Simulation summary

## m-hafnium oxide, Mg dopant on a Hf site (Mg(Hf)), net spin 0 μB at charge 0 and 1 μB at charge -1
HISS results
remark: one charge is never the lowest (negative U); one vibration describes it poorly; from an extrapolated curve; such values missed their lab check
Huang–Rhys S of the final charge state 0 after a vertical transition at the geometry of charge state -1: 40

## α-quartz silica, Zn dopant on a Si site (Zn(Si)), net spin 1 μB at charge +1 and 0 μB at charge 0, in a metastable form at charge +1
DFT-r2SCAN results
remark: it has rearranged away from the named sites; the same atoms are lower as another defect; the spin is unsure; one vibration describes it poorly; from an extrapolated curve; such values missed their lab check
Huang–Rhys S of the final charge state +1 after a vertical transition at the geometry of charge state 0: 35

## beta-Si3N4 in P63/m, C on Si's site next to interstitial H, net spin 0 μB at charge -1 and 1 μB at charge -2
DFT-r2SCAN results
remark: it has rearranged away from the named sites; one charge is never the lowest (negative U); one vibration describes it poorly; from an extrapolated curve; such values missed their lab check
Huang–Rhys S of the final charge state -2 after a vertical transition at the geometry of charge state -1: 43